We ran SevenNet-l3i5 (machine-learned potential) on orthorhombic Ag5 Ti1 (Cmmm) and found that its E_f is 0.08 eV/atom.
When hexagonal Hf1 Sb1 Ti1 (P-62m) is calculated with TASK, the density of states within about 0.2 eV of the Fermi energy is 1.129 states/eV per atom.
When hexagonal xenon (Xe) (P6₃/mmc) (under an applied pressure of 3 GPa) is calculated with r2SCAN+D3(BJ), the lowest optical-branch frequency at the BZ center (negative for an imaginary mode) is 39.33 cm⁻¹.
When monoclinic O6 Ti2 W1 (C2) is calculated with MACE-MPA-0 (machine-learned potential) (remark: doubtful: it relaxed to a cell whose proportions differ from the given one's by over 8%), the shear modulus (VRH average) is 9.39 GPa, the Young's modulus (Voigt–Reuss–Hill average) is 26.31 GPa, the ν (Hill average) is 0.401, the longitudinal sound velocity vl (polycrystalline) is 4.153 km/s, the shear sound speed (polycrystalline) is 1.689 km/s and the Debye temperature from elastic constants is 206.2 K.
We ran PET-OMat-S (machine-learned potential) on orthorhombic Al2 Ba1 Pt1 (Cmcm) and found that its mean atomic volume is 24.6 A^3/atom.
We ran PBEsol on trigonal Ag1 Au1 Co1 Sn2 (P3m1) (spins antiparallel between neighbouring (10-11) planes) and found that its ρ is 10.74 g cm⁻³ and its mean nearest-neighbour distance is 2.666 Å.
When rhombohedral rubidium chloride (RbCl) (R3m) is calculated with HSE06, the electron band mass is 0.44 mₑ. In the lab, RbCl (Fm-3m) shows an electron mass of 1 m_e (polaron mass, low magnetic field, approximate, cyclotron resonance).
When CuAu-ordered GaP₀.₅As₀.₅ is calculated with PBEsol (remark: doubtful), the mean long-wavelength refractive index is 3.497.
When Ni2SiGe (Fm-3m) (at 4 GPa) is calculated with PBEsol (remark: without LO-TO splitting), the maximum zone-center phonon frequency (no LO-TO splitting) is 242 cm⁻¹.
We ran BLYP on Hg4Zn4Se7Te (P3m1) and found that its E_f is -0.54 eV/atom.
We ran WC on SnBi4S7 (Cm) (-4.5% uniaxial strain along [100], other dimensions held) and found that its electron band mass is 0.23 mₑ.
We ran TPSS on hexagonal barium platinate (BaPtO₃) (P6₃/mmc) and found that its calculated smallest direct gap is 2.068 eV.
When gamma-selenious anhydride (sheared by +1.8% between the [001] and [100] axes) is calculated with rev-vdW-DF2, the electron band mass is 0.88 mₑ.
When YNi2Ga (P63/mmc) (-4.5% biaxial strain in the (0001) plane) is calculated with BEEF-vdW, the mean atomic volume is 15.9 A^3/atom.
We ran PBEsol on cubic Ba2 Ir1 Pt1 S6 (Fm-3m) and found that its E_f is -0.76 eV/atom.
When Be8HfTa3 (Fmmm) is calculated with PET-MAD-S 1.6 (machine-learned potential), the lowest optical-branch frequency at the BZ center (negative for an imaginary mode) is -61.14 cm⁻¹.
We ran PET-OMat-S (machine-learned potential) on SrCaNb2O6 (Pmn21) (+2.25% uniaxial strain along [010]) and found that its ΔE vs. the undeformed cell is 3.162 meV/atom and its stress along the uniaxial loading direction (positive for tension) is 3.459 GPa.
We ran PET-OMat-S (machine-learned potential) on monoclinic C5 Mo2 Ta2 Zr1 (C2/m) and found that its E_f is -0.43 eV/atom.
We ran SevenNet-l3i5 (machine-learned potential) on FeCo2Rh (I-4m2) (remark: without LO-TO splitting) and found that its maximum zone-center phonon frequency (no LO-TO splitting) is 259 cm⁻¹.
When tetragonal Au1 Ba2 Pd4 Sb3 (P-4m2) is calculated with r2SCAN+SOC, the calculated band gap is 0.00 eV.
We ran HLE16 on orthorhombic C₄H₁₁NO₂Te (Pmn2₁) (under an applied pressure of 3 GPa) and found that its calculated smallest direct gap is 2.816 eV.
We ran SevenNet-0 (machine-learned potential) on Ca2HfMoO6 (Fm-3m) and found that its lowest optical-branch frequency at the BZ center (negative for an imaginary mode) is -241.4 cm⁻¹.
When CuAgHgSiSe2Te2 (C2) is calculated with HSE06, the calculated smallest direct gap is 0.817 eV.
We ran PET-OMat-S (machine-learned potential) on tetragonal Fe5 Ir4 (I4/mmm) (sheared by +2.4% between the [110] and [001] axes) (remark: not the ground state) and found that its ΔE vs. the undeformed cell is 3.048 meV/atom and its shear component of the stress tensor is 3.119 GPa.
We ran PBEsol on cubic Al1 Co2 Ni1 (Fm-3m) (-1.6% [111] uniaxial strain) and found that its total magnetic moment per atom is 0.58 μB per atom.
When monoclinic Au1 H2 Rb1 S2 (Pm) is calculated with PBEsol, the calculated band gap is 1.14 eV.
When VGa4 (Im-3m) is calculated with r²SCAN, the density of states within about 0.4 eV of the Fermi energy is 0.576 states/eV per atom, the spin polarization near EF is -16.29 % and the maximum spin magnetic moment on a single atom is 0.672 Bohr magnetons.
We ran MS2 on RuSi3O8 (Immm) and found that its total magnetic moment per atom is 0.17 μB per atom.
When InGaAl3Sb5 (Cm) (+0.8% biaxial strain in the (001) plane) is calculated with r2SCAN+rVV10 (remark: doubtful), the electron band mass is 0.07 mₑ.
We ran r²SCAN on cubic Cu2 Ga1 Mn1 (F-43m) and found that its mean atomic volume is 12.9 A^3/atom.
When trigonal Bi1 Ga1 Se2 Te1 (P3m1) ((0001) biaxial strain, ε = -0.8%) is calculated with rev-vdW-DF2, the mean atomic volume is 26.8 A^3/atom.
We ran SCAN+rVV10 on tetragonal Au1 V8 (I4/mmm) (+2% [001] uniaxial strain) and found that its density of states within about 0.2 eV of the Fermi energy is 0.958 states/eV per atom.